DFT results

[LDA] ZrSnO4 (I-4m2), (100) surface, 5.9 Å film: calculated band-gap energy = 2.39 eV
[r2SCAN] Ba2HgPSb(100) slab (P21/m), d_slab = 7.6 Å: calculated band-gap energy = 0.65 eV
[HSE06+D3] HfS6Sn2 (P-31m): calculated band-gap energy = 1.73 eV
[HISS] zinc diarsenide (P43212): calculated band-gap energy = 1.99 eV [measured: ZnAs2 (P21/c): band gap = 0.9 eV (298 K)]
[HSE06+D3] AlGaSSe (P3m1): calculated band-gap energy = 2.26 eV
[r2SCAN] YWN3 (C2/c), (001) surface, 5.8 Å film: calculated band-gap energy = 2.01 eV
[r2SCAN] GdInNi2Pd2 (Imm2): calculated band-gap energy = 0.00 eV
[HSEsol] La4Mg3Y(110) slab (P4/mmm), d_slab = 13.6 Å: calculated band-gap energy = 0.00 eV
[AM05] Ba5Mg (P4/mmm): calculated band-gap energy = 0.00 eV
[HSE06] Li2MgCdAs2 (P-4m2): calculated band-gap energy = 1.57 eV
[sX-LDA] BiBr2Ca8SbTe4 (C222): calculated band-gap energy = 0.82 eV
[optPBE-vdW] AgCu2GaS4 (Fmm2): calculated band-gap energy = 0.00 eV
[HSEsol+SOC] Pb6S5Te (P2/m), (110) surface, 11.0 Å film: calculated band-gap energy = 0.88 eV
[HSE12s+SOC] AlIr2W (P4/mmm): calculated band-gap energy = 0.00 eV
[HSE06] MgSn2Sb2 (Cmc21), (100) surface, 4.7 Å film: calculated band-gap energy = 0.73 eV
[rev-vdW-DF2] Cu2MgSe2(10-11) slab (R-3m), d_slab = 10.0 Å: calculated band-gap energy = 0.33 eV
[HSE06] As2Ba4Se (Fd-3m): calculated band-gap energy = 1.68 eV
[r2SCAN] AsF4K (C2): calculated band-gap energy = 5.21 eV
[HSE06] Ga2PtZr(001) slab (Pnma), d_slab = 9.8 Å: calculated band-gap energy = 0.00 eV
[HSE06] As2Ga3In2N3(010) slab (Cm), d_slab = 5.4 Å: calculated band-gap energy = 1.45 eV
[PBEsol] Ta4VMo (P4/mmm): calculated band-gap energy = 0.00 eV
[r2SCAN+D3(BJ)] Hf2Se5SnTe (Cm) (remark: doubtful: the gap is so narrow that the bands may be crossed or inverted): calculated band-gap energy = 0.13 eV
[HSE12+SOC] S3SeTaW (Pm): calculated band-gap energy = 0.00 eV
[HSE06] AsBa4Cd2P3 (Cm): calculated band-gap energy = 1.39 eV